Calculated properties

compound	symmetry	method	remark	hole mass (harmonic mean over directions) [m_e]
La2YScO6	Cm	LDA	doubtful	2.309